Zn3Ge2As4P2H4 in I-42d was studied in r2SCANh, of the electrons alone, at long wavelengths, where its refractive index (RI) equals 2.869 and its refractive index anisotropy (Δn) equals 0.033.
Zr2BeGeTe in P-6m2 (element: Ge) was studied in r2SCAN+rVV10, harmonic, where its lowest Γ-point optical phonon frequency (r2SCAN, negative if imaginary) equals 137 cm^-1, its frequency of the top phonon branch at Γ at the r2SCAN level, ignoring LO-TO splitting equals 616 cm^-1, its lowest cell-doubling phonon frequency (r2SCAN, negative if imaginary) equals 82 cm^-1, its phonon ω_min (r2SCAN, negative if imaginary, else 0) equals 0 cm^-1, its maximum phonon frequency (r2SCAN) equals 649 cm^-1 and its ⟨ωph⟩ (r2SCAN) equals 241 cm^-1.
Within r2SCAN, Mg4V6N12Te in I-43m is found to have a calculated density of 3.25 g/cc, an E_hull (compound itself excluded from the hull) of 90 meV per atom and a cohesive energy of 5.10 eV per atom.
Mg13Se7S6 in R-3 was studied in r2SCAN, where its bulk modulus equals 71 GPa.
NaSnS2 in Fd-3m was studied in r2SCAN+rVV10, where its calculated density equals 3.98 g/cc, its E_hull (compound itself excluded from the hull) equals 98 meV per atom, its cohesive energy equals 3.50 eV per atom and its N(EF) equals 0.56 per eV per atom.
YTc5Si in Amm2 was studied in r2SCAN, where its E_form equals -0.2 eV per atom.
Ta7Mo2Ga3 in P42/mmc was studied in r2SCAN, intrinsic part, bands filled at 300 K, where its r2SCAN SHC equals -900 ħ/e S/cm and its collinear spin Hall conductivity from r2SCAN with spins parallel to the spin current equals 230 ħ/e S/cm.
Within G₀W₀@PBEsol, NaMg2Bi2 in C2/m (start: PBEsol) is found to have a τe at 2 eV (G₀W₀, PBEsol starting point) of 16.3 fs, an electron inelastic mean free path at 2 eV (G0W0 on top of PBEsol) of 9.2 nm, a quasihole lifetime at 2 eV from one-shot GW on top of PBEsol of 5.6 fs, a hole λ_inel (2 eV, G₀W₀ on PBEsol) of 2.7 nm and an electron inelastic mean free path at 5 eV (G0W0 on top of PBEsol) of 1.9 nm.
Within anisotropic Eliashberg theory in r2SCAN, Pd4Cu2AgH3 in I4mm (spin-orbit: if heavy) is found to have an anisotropic Migdal–Eliashberg critical temperature Tc (r²SCAN, SOC-corrected where applicable) of 5.2 K.
Within r2SCAN+rVV10, Zn2InNS2 in Imm2 is found to have a bulk modulus of 97 GPa.
Within r2SCAN, Cu2MgSnSe4 in I-4 is found to have a bulk modulus of 59 GPa.
Within r2SCAN, the NaSrCaGeN3(20-1) surface in C2/m is found to have a surface energy per unit area of 0.9 J/m^2.
Within PBEsol, Co2Ti10N5I3 in P-4m2 (wavelength: 555, thickness: 200) is found to have a CIELAB b* of 1, a chroma C* of 15, a flat-surface absorptance averaged over the solar spectrum of 49 %, a daylight transmittance at a film thickness of 200 nm of 0.00 %, a width of the photon-energy range with indefinite permittivity of 0.00 eV and a reflectivity difference ΔR between polarisations at λ = 555 nm of 6 points.
CaCo6O12 in C2/m was studied in r2SCAN+U, where its calculated density equals 4.38 g/cc and its E_hull (compound itself excluded from the hull) equals 90 meV per atom.
Y4Zr3O12 in P-1 was studied in r2SCAN for the defects, against the other code's G0W0 band edges, where its p-type pinning energy E_pin(p) − E_VBM(G₀W₀) equals 2.24 eV and its depth of the n-type pinning level below the G₀W₀ quasiparticle CBM equals 1.11 eV.
Within HSE06, Zn3TeO6 in R-3 is found to have a calculated energy gap of 3.3 eV.
Within r2SCAN, ZnAl2SnP4 in I-42m is found to have a bulk modulus of 82 GPa.
TiWIr2Pt2Zn2 in P-4m2 was studied in r2SCAN (remark: the magnetic order is undecided), where its total magnetic moment per atom equals 0.0 μB/atom.
MgZnS2 in Pna21 was studied in HSE06, where its calculated minimum vertical gap between the valence and conduction bands equals 3.96 eV, its calculated density equals 2.99 g/cc and its E_hull (compound itself excluded from the hull) equals 14 meV per atom.
Within r2SCAN, HfTiNi2Ge2 in P-4m2 is found to have a total magnetic moment per atom of 0.0 μB/atom.
Within HSE06, garnet-type La3Sc2Ga3O12 is found to have a calculated minimum vertical gap between the valence and conduction bands of 5.02 eV and a calculated fundamental gap including spin–orbit effects of 4.99 eV.
Within r2SCAN, the Ca3MgGeN4(001) surface in Pnna is found to have a surface energy per unit area of 0.9 J/m^2.
Within r2SCAN, ZrNbN in P4/mmm is found to have an E_form of -1.3 eV per atom.
Within r2SCAN, Mn2CoB in Pnma is found to have a calculated density of 7.15 g/cc, an E_hull (compound itself excluded from the hull) of 181 meV per atom, a cohesive energy of 4.51 eV per atom and a N(EF) of 0.55 per eV per atom.
NaGeB6 in Cmce was studied in r2SCAN, where its G-modulus equals 125 GPa and its tensile modulus equals 294 GPa.
Li2Mg4Si2Te in P-3m1 was studied in HSE06+D3, where its E_form equals -0.5 eV per atom.
ZrTi2 in P6/mmm was studied in r2SCAN, where its RMS Fermi velocity vF,rms equals 2.50 10⁵ m/s, its a-axis plasma frequency equals 2.61 eV, its plasma frequency along the b axis equals 2.61 eV and its ħω_p,c equals 2.68 eV.
Within optB86b-vdW, Sc2Te3 in C2/m is found to have a calculated density of 5.37 g/cc, an E_hull (compound itself excluded from the hull) of 11 meV per atom and a N(EF) of 0.04 per eV per atom. In the lab, Sc2Te3 (hexagonal) shows a density of 5.29 g/cm³ (298 K).
the SbSiSe3(0001) surface in R-3 was studied in r2SCAN+rVV10, where its IP equals 5.4 eV.
Within Boltzmann equation in PET-MAD, on a structure that the potential relaxed and DFT didn't, MgZn2O3 in Cmc2_1 (temperature: 300) is found to have an average lattice thermal conductivity at 300 K from the Boltzmann transport equation with a machine-learned potential of 28.71 W/(m·K), a MLIP-BTE lattice thermal conductivity κL in the best-conducting direction at 300 K of 34.13 W/(m·K), a κL along the lowest-κ direction at 300 K (MLIP, BTE) of 19.02 W/(m·K), a lattice thermal conductivity anisotropy ratio κ_max/κ_min at 300 K (BTE, machine-learned potential) of 1.79, an orientation-averaged phonon thermal conductivity at 300 K excluding phonon-isotope scattering (BTE with MLIP force constants) of 30.98 W/(m·K) and a phonon ⟨Γ/ω⟩ at 300 K (MLIP, BTE) of 0.77 %.
Within r2SCAN, K3LiSi4 in Pnma (temperature: 300) is found to have a lattice thermal conductivity along the c axis at 300 K (BTE, r2SCAN) of 0.54 W/(m·K).
NdCu2BS4 in P3_121 was studied in r2SCAN, where its G-modulus equals 48 GPa and its tensile modulus equals 122 GPa.